Computed values

formula	symmetry	case	method	remark	result
AlAs	F-43m	Si on Al's site at the As core of the 30° Shockley partial, Burgers vector 1/6⟨112⟩, line along ⟨110⟩, glide plane (111), core structure: glide set, with its core atoms paired along the line, one defect per 16.1 Å of line	HSE06 on r2SCAN geometries	the same calculation in r2SCAN missed its lab check in Si; includes the potential of a charged line, which depends on the cell	E_b to the dislocation (E_b > 0 attractive), E_F − E_VBM = 0.68 eV 0.07 eV; E_b to the dislocation (E_b > 0 attractive), E_F − E_VBM = 1.34 eV 0.66 eV
carbon (C)	Fd-3m, no. 227	H interstitial at the 30° Shockley partial dislocation, Burgers vector 1/6⟨112⟩, line along ⟨110⟩, glide plane (111), core structure: glide set, with its core atoms paired along the line, one defect per 10.1 Å of line	dielectric-dependent r2SCAN hybrid on r2SCAN geometries	the same calculation in r2SCAN missed its lab check in Si; the core shifts or is rebuilt, so it depends on the defects' spacing	defect–dislocation interaction energy at defect charge q = 0, with attraction counted as positive 3.20 eV
InP	F-43m	Cu on In's site at the P core of the 90° Shockley partial, Burgers vector 1/6⟨112⟩, line along ⟨110⟩, glide plane (111), core structure: glide set, with the double-period reconstruction, one defect per 16.7 Å of line	DFT-r2SCAN	this method missed its lab check in Si; includes the potential of a charged line, which depends on the cell	defect–dislocation interaction energy at defect charge q = -2, with attraction counted as positive 0.88 eV
gallium monoarsenide (GaAs)	F-43m, no. 216	Mn_Ga substitutional defect in the Ga core of a pure-edge Lomer dislocation, Burgers vector 1/2⟨110⟩, line along ⟨110⟩, glide plane (001), core structure: 5/7 ring, one defect per 16.0 Å of line	dielectric-dependent r2SCAN hybrid on r2SCAN geometries	the same calculation in r2SCAN missed its lab check in Si; may be much too strong, as the cell's other dislocations add to the shear; includes the potential of a charged line, which depends on the cell; the crystal between the cell's cores is strongly sheared	defect–dislocation interaction energy at defect charge q = -1, with attraction counted as positive 0.30 eV
germanium (Ge)	Fd-3m, no. 227	Au substituting for Ge at the 30° Shockley partial, Burgers vector 1/6⟨112⟩, line along ⟨110⟩, glide plane (111), core structure: glide set, with its core atoms paired along the line, one defect per 16.1 Å of line	DFT-r2SCAN	this method missed its lab check in Si	E_b to the dislocation (E_b > 0 attractive), E_F − E_VBM = 0.09 eV 1.27 eV; E_b to the dislocation (E_b > 0 attractive), E_F − E_VBM = 0.23 eV 1.32 eV
boron monoarsenide (BAs)	F-43m, no. 216	Au_B at the As core of the 30° Shockley partial dislocation, Burgers vector 1/6⟨112⟩, line along ⟨110⟩, glide plane (111), core structure: glide set, with its core atoms paired along the line, one defect per 13.5 Å of line	DFT-r2SCAN	this method missed its lab check in Si; the clean dislocation would itself be charged	E_b to the dislocation (E_b > 0 attractive), E_F at midgap, q_core = 0, q_bulk = -1 1.97 eV
SiC	P63mc	Cl on C's site at the threading edge (a-type) dislocation, 4H polytype, Burgers vector 1/3⟨11-20⟩, line along [0001], glide plane (1-100), lowest core structure found, one defect per 10.1 Å of line	HSE06 on r2SCAN geometries	the same calculation in r2SCAN missed its lab check in Si; may not be converged with the cell's size; a better reconstructed core would probably bind less	E_b to the dislocation (E_b > 0 attractive), E_F at midgap, q_core = +1, q_bulk = +3 5.92 eV; defect–dislocation interaction energy at defect charge q = +2, with attraction counted as positive 5.62 eV; defect–dislocation interaction energy at defect charge q = +1, with attraction counted as positive 6.88 eV
elemental silicon (Si)	Fd-3m, no. 227	Fe substituting for Si at the 90° Shockley partial, Burgers vector 1/6⟨112⟩, line along ⟨110⟩, glide plane (111), core structure: glide set, with the single-period reconstruction, one defect per 15.4 Å of line	dielectric-dependent r2SCAN hybrid on r2SCAN geometries	the same calculation in r2SCAN missed its lab check	E_b to the dislocation (E_b > 0 attractive), E_F at midgap, q_core = 0, q_bulk = -1 1.25 eV
cadmium(II) telluride (CdTe)	F-43m, no. 216	interstitial silver at the 30° Shockley partial with an tellurium core, Burgers vector 1/6⟨112⟩, line direction ⟨110⟩, glide plane (111), lowest-energy core found, one defect per 18.5 Å of line	HSE06 on r2SCAN geometries	the same calculation in r2SCAN missed its lab check in Si; includes the potential of a charged line, which depends on the cell	E_b to the dislocation (E_b > 0 attractive), E_F − E_VBM = 0.82 eV 1.16 eV; E_b to the dislocation (E_b > 0 attractive), E_F − E_VBM = 1.46 eV 1.16 eV
Mo	Im-3m	Au on Mo's site at the ⟨100⟩ edge dislocation, Burgers vector ⟨100⟩, line along ⟨011⟩, glide plane (011), one defect per 8.9 Å of line	RPBE on PBEsol geometries	the same calculation in r2SCAN missed its lab check in other metals	binding energy to the dislocation (positive = attractive) 1.54 eV
zinc telluride (ZnTe)	F-43m, no. 216	Na_Zn at the Te core of the 30° Shockley partial dislocation, Burgers vector 1/6⟨112⟩, line direction ⟨110⟩, glide plane (111), lowest-energy core found, one defect per 17.3 Å of line	dielectric-dependent r2SCAN hybrid on r2SCAN geometries	the same calculation in r2SCAN missed its lab check in Si; the core shifts or is rebuilt, so it depends on the defects' spacing; includes the potential of a charged line, which depends on the cell	E_b to the dislocation (E_b > 0 attractive), E_F at midgap, q_core = +1, q_bulk = -1 0.15 eV
gallium mononitride (GaN)	P6₃mc, no. 186	O interstitial at a threading edge dislocation, Burgers vector 1/3⟨11-20⟩, line along [0001], glide plane (1-100), core structure: 5/7 ring, one defect per 10.4 Å of line	HSE06 on r2SCAN geometries	the same calculation in r2SCAN missed its lab check in Si	defect–dislocation interaction energy at defect charge q = 0, with attraction counted as positive 4.07 eV
zinc monoxide (ZnO)	P6₃mc, no. 186	cadmium on the zinc sublattice at a threading edge dislocation with b = 1/3⟨11-20⟩, Burgers vector 1/3⟨11-20⟩, line along [0001], glide plane (1-100), core structure: 8 ring, one defect per 10.4 Å of line	DFT-r2SCAN	this method missed its lab check in Si	defect–dislocation interaction energy at defect charge q = 0, with attraction counted as positive 0.89 eV
AlP	F-43m	Mg on Al's site at the P core of the 30° Shockley partial, Burgers vector 1/6⟨112⟩, line along ⟨110⟩, glide plane (111), core structure: glide set, with its core atoms paired along the line, one defect per 15.5 Å of line	HSE06 on r2SCAN geometries	the same calculation in r2SCAN missed its lab check in Si; includes the potential of a charged line, which depends on the cell	defect–dislocation interaction energy at defect charge q = -1, with attraction counted as positive 0.65 eV
wolfram (W)	Im-3m, no. 229	Ar_W at a ⟨100⟩-type edge dislocation, slip vector ⟨100⟩ on (011), line sense along ⟨011⟩, one defect per 8.9 Å of dislocation length	r2SCAN on PBEsol geometries	this method missed its lab check	binding energy to the dislocation (positive = attractive) 4.50 eV
columbium (Nb)	Im-3m, no. 229	Nb-site In impurity at the edge dislocation (b = 1/2⟨111⟩), b = 1/2⟨111⟩, line direction ⟨112⟩, slip plane (110), defect spacing of 8.0 Å along the line	r2SCAN on PBEsol geometries	this method missed its lab check in other metals	binding energy to the dislocation (positive = attractive) 0.06 eV